Calculated properties

| crystal | symmetry | system | method | remark | result |
|---|---|---|---|---|---|
| AgNi | R$\bar{3}$m, No. 166 | +2% biaxial strain in the (11-20) plane | DFT (PBEsol) | doubtful: it includes the strain energy of another functional's geometry | energy relative to the unstrained cell 24.57 meV/atom |
| Rh$_{5}$B$_{4}$ | P6$_{3}$/mmc, No. 194 | -1.5% uniaxial strain along [11-20], other dimensions held | DFT (r2SCAN) | - | energy relative to the unstrained cell 3.131 meV/atom; uniaxial stress, positive in tension -6.140 GPa |
| wurtzite SiGe | P63mc | -2.4% biaxial strain in the (11-20) plane | GFN1-xTB (tight binding) | - | energy relative to the unstrained cell 12.62 meV/atom; mean in-plane stress, positive in tension -3.570 GPa |
| cubic strontium difluoride | Fm$\bar{3}$m, No. 225 | -2.25% biaxial strain in the (001) plane | DFT (LDA) | - | energy relative to the unstrained cell 7.353 meV/atom; mean in-plane stress, positive in tension -3.526 GPa |
| ordered HfSn$_{0.5}$Si$_{0.5}$O$_{4}$ | I$\bar{4}$m2, No. 119 | -4.5% biaxial strain in the (110) plane, other dimensions held | PET-OMAD-S (machine-learned potential) | - | energy relative to the unstrained cell 81.60 meV/atom; mean in-plane stress, positive in tension -26.93 GPa |
| silicon dioxide | Ima2, No. 46 | -3.6% biaxial strain in the (001) plane, other dimensions held | PET-MAD-S 1.6+D3(BJ) (machine-learned potential) | - | energy relative to the unstrained cell 15.80 meV/atom; mean in-plane stress, positive in tension -3.813 GPa |
| Na2PO8Cl | P3 | -1.5% uniaxial strain along [0001] | DFT (PBEsol) | - | energy relative to the unstrained cell 0.070 meV/atom; uniaxial stress, positive in tension -0.092 GPa |
| Pb$_{2}$Mo | P6$_{4}$22, No. 181 | -1.5% uniaxial strain along [1-100] | DFT (LDA) | - | energy relative to the unstrained cell 1.783 meV/atom; uniaxial stress, positive in tension -1.890 GPa |